Simulation summary

r2SCAN gives orthorhombic Y3NbO7 (space group C222_1, orthorhombic) a ⟨V_Bader⟩(Y) of 12.5 Å^3, a ⟨V_Bader⟩(Nb) of 8.8 Å^3 and a ⟨V_Bader⟩(O) of 14.3 Å^3.
r2SCAN predicts that hexagonal Mg6AuGa2 (space group P-62m, hexagonal) has a ⟨V_Bader⟩(Mg) of 7.4 Å^3, a ⟨V_Bader⟩(Au) of 46.1 Å^3 and a ⟨V_Bader⟩(Ga) of 42.6 Å^3.
r2SCAN+rVV10 gives triclinic C16H20MnN10O4S2 (space group P-1, triclinic) a ⟨V_Bader⟩(Mn) of 10.4 Å^3, a ⟨V_Bader⟩(C) of 9.1 Å^3, a ⟨V_Bader⟩(O) of 17.6 Å^3, a ⟨V_Bader⟩(N) of 15.2 Å^3, a ⟨V_Bader⟩(H) of 4.4 Å^3 and a ⟨V_Bader⟩(S) of 32.0 Å^3.
r2SCAN predicts that orthorhombic La4Rh8P9 (space group Cmcm, orthorhombic) has a ⟨V_Bader⟩(La) of 19.7 Å^3, a ⟨V_Bader⟩(Rh) of 16.7 Å^3 and a ⟨V_Bader⟩(P) of 16.4 Å^3.
r2SCAN gives orthorhombic La2Rh5Ga4 (space group Fmmm, orthorhombic) a ⟨V_Bader⟩(La) of 21.9 Å^3, a ⟨V_Bader⟩(Rh) of 20.4 Å^3 and a ⟨V_Bader⟩(Ga) of 14.7 Å^3.
r2SCAN gives monoclinic Ca8AgSn2 (space group C2/m, monoclinic) a ⟨V_Bader⟩(Ca) of 19.8 Å^3, a ⟨V_Bader⟩(Ag) of 71.6 Å^3 and a ⟨V_Bader⟩(Sn) of 64.1 Å^3.
r2SCAN predicts that Cr4MnRh15 (space group P4/mmm) has a ⟨V_Bader⟩(Cr) of 9.6 Å^3, a ⟨V_Bader⟩(Mn) of 9.9 Å^3 and a ⟨V_Bader⟩(Rh) of 14.9 Å^3.
r2SCAN gives Sr3TeO6 (space group P21/c) a ⟨V_Bader⟩(Sr) of 16.7 Å^3, a ⟨V_Bader⟩(Te) of 8.5 Å^3 and a ⟨V_Bader⟩(O) of 15.1 Å^3.
r2SCAN predicts that monoclinic Na3Cd2OsO6 (space group C2/m, monoclinic) has a ⟨V_Bader⟩(Na) of 8.1 Å^3, a ⟨V_Bader⟩(Cd) of 14.7 Å^3, a ⟨V_Bader⟩(Os) of 10.9 Å^3 and a ⟨V_Bader⟩(O) of 14.0 Å^3.
r2SCAN+rVV10 gives orthorhombic Cs2HgS2 (space group Pbam, orthorhombic) a ⟨V_Bader⟩(Cs) of 37.7 Å^3, a ⟨V_Bader⟩(Hg) of 35.5 Å^3 and a ⟨V_Bader⟩(S) of 35.3 Å^3.
r2SCAN predicts that orthorhombic Y5ScIr6 (space group Cmmm, orthorhombic) has a ⟨V_Bader⟩(Y) of 13.4 Å^3, a ⟨V_Bader⟩(Sc) of 10.2 Å^3 and a ⟨V_Bader⟩(Ir) of 25.8 Å^3.
r2SCAN predicts that orthorhombic thallium selenate (space group Pnma, orthorhombic) has a ⟨V_Bader⟩(Tl) of 29.0 Å^3, a ⟨V_Bader⟩(Se) of 8.3 Å^3 and a ⟨V_Bader⟩(O) of 16.5 Å^3.
r2SCAN gives In2Sn4Bi (space group Cmmm) a ⟨V_Bader⟩(In) of 28.5 Å^3, a ⟨V_Bader⟩(Sn) of 27.8 Å^3 and a ⟨V_Bader⟩(Bi) of 31.1 Å^3.
r2SCAN predicts that monoclinic CaAgPdF6 (space group C2/c, monoclinic) has a ⟨V_Bader⟩(Ag) of 19.5 Å^3, a ⟨V_Bader⟩(Ca) of 12.3 Å^3, a ⟨V_Bader⟩(Pd) of 12.9 Å^3 and a ⟨V_Bader⟩(F) of 15.1 Å^3.
r2SCAN gives tetragonal NiPt6Ag (space group P4/mmm, tetragonal) a ⟨V_Bader⟩(Ni) of 9.8 Å^3, a ⟨V_Bader⟩(Pt) of 16.1 Å^3 and a ⟨V_Bader⟩(Ag) of 13.3 Å^3.
r2SCAN+U+rVV10 predicts that PbMnIn2I6 (space group R3) has a ⟨V_Bader⟩(Pb) of 26.5 Å^3, a ⟨V_Bader⟩(Mn) of 13.7 Å^3, a ⟨V_Bader⟩(In) of 34.8 Å^3 and a ⟨V_Bader⟩(I) of 49.1 Å^3.
r2SCAN predicts that hexagonal KPt6AgB2 (space group P6/mmm, hexagonal) has a ⟨V_Bader⟩(K) of 13.6 Å^3, a ⟨V_Bader⟩(Pt) of 18.2 Å^3, a ⟨V_Bader⟩(Ag) of 16.5 Å^3 and a ⟨V_Bader⟩(B) of 6.0 Å^3.
r2SCAN predicts that tetragonal TaWMo (space group I4mm, tetragonal) has a ⟨V_Bader⟩(Ta) of 14.9 Å^3, a ⟨V_Bader⟩(W) of 17.9 Å^3 and a ⟨V_Bader⟩(Mo) of 16.3 Å^3.
r2SCAN predicts that orthorhombic TlMnHfS3 (space group Cmcm, orthorhombic) has a ⟨V_Bader⟩(Tl) of 28.6 Å^3, a ⟨V_Bader⟩(Mn) of 12.2 Å^3, a ⟨V_Bader⟩(Hf) of 12.9 Å^3 and a ⟨V_Bader⟩(S) of 26.1 Å^3.
r2SCAN gives rhombohedral La3Co7Pd2 (space group R-3m, rhombohedral) a ⟨V_Bader⟩(La) of 20.1 Å^3, a ⟨V_Bader⟩(Co) of 15.0 Å^3 and a ⟨V_Bader⟩(Pd) of 17.4 Å^3.
r2SCAN predicts that tetragonal Ba5Sr2Nb3O15 (space group I4, tetragonal) has a ⟨V_Bader⟩(Ba) of 23.2 Å^3, a ⟨V_Bader⟩(Sr) of 15.8 Å^3, a ⟨V_Bader⟩(Nb) of 9.1 Å^3 and a ⟨V_Bader⟩(O) of 14.4 Å^3.
r2SCAN+rVV10 gives PoS (space group P1) a ⟨V_Bader⟩(Po) of 32.7 Å^3 and a ⟨V_Bader⟩(S) of 25.3 Å^3.
r2SCAN gives tetragonal TiNb (space group P4/nmm, tetragonal) a ⟨V_Bader⟩(Ti) of 14.5 Å^3 and a ⟨V_Bader⟩(Nb) of 21.0 Å^3.
r2SCAN+rVV10 gives RbLiPbO2 (space group C2/m) a ⟨V_Bader⟩(Rb) of 25.8 Å^3, a ⟨V_Bader⟩(Li) of 2.8 Å^3, a ⟨V_Bader⟩(Pb) of 31.8 Å^3 and a ⟨V_Bader⟩(O) of 17.5 Å^3.
r2SCAN predicts that monoclinic Y2Sc2C2N (space group C2/m, monoclinic) has a ⟨V_Bader⟩(Y) of 15.7 Å^3, a ⟨V_Bader⟩(Sc) of 12.7 Å^3, a ⟨V_Bader⟩(C) of 20.2 Å^3 and a ⟨V_Bader⟩(N) of 17.9 Å^3.
r2SCAN gives La6ScZn5 (space group Cmmm) a ⟨V_Bader⟩(La) of 26.7 Å^3, a ⟨V_Bader⟩(Sc) of 21.9 Å^3 and a ⟨V_Bader⟩(Zn) of 28.4 Å^3.
r2SCAN gives cubic ZrPdZnIn (space group F-43m, cubic) a ⟨V_Bader⟩(Zr) of 14.8 Å^3, a ⟨V_Bader⟩(Pd) of 21.0 Å^3, a ⟨V_Bader⟩(Zn) of 16.4 Å^3 and a ⟨V_Bader⟩(In) of 18.9 Å^3.
r2SCAN+rVV10 predicts that monoclinic C10H12Co2N2O10 (space group P2_1/c, monoclinic) has a ⟨V_Bader⟩(N) of 13.8 Å^3, a ⟨V_Bader⟩(H) of 4.3 Å^3, a ⟨V_Bader⟩(Co) of 9.2 Å^3, a ⟨V_Bader⟩(C) of 8.1 Å^3 and a ⟨V_Bader⟩(O) of 15.7 Å^3.
r2SCAN+rVV10 predicts that monoclinic Ba5WN5 (space group C2/m, monoclinic) has a ⟨V_Bader⟩(Ba) of 32.5 Å^3, a ⟨V_Bader⟩(W) of 12.1 Å^3 and a ⟨V_Bader⟩(N) of 19.3 Å^3.
r2SCAN predicts that orthorhombic Sr6Ca3Ir (space group Cmcm, orthorhombic) has a ⟨V_Bader⟩(Sr) of 36.5 Å^3, a ⟨V_Bader⟩(Ca) of 62.4 Å^3 and a ⟨V_Bader⟩(Ir) of 60.7 Å^3.
r2SCAN gives hexagonal Zr3CoGa5 (space group P-62m, hexagonal) a ⟨V_Bader⟩(Zr) of 15.1 Å^3, a ⟨V_Bader⟩(Co) of 15.1 Å^3 and a ⟨V_Bader⟩(Ga) of 17.9 Å^3.
r2SCAN gives double perovskite tricalcium tungstate a ⟨V_Bader⟩(Ca) of 11.6 Å^3, a ⟨V_Bader⟩(W) of 8.5 Å^3 and a ⟨V_Bader⟩(O) of 14.2 Å^3.